First-principles data

Compound, Symmetry, Method, Largest atomic spin magnetic moment [μB]
VFeTiO₅, #8, DFT (r2SCAN), 3.542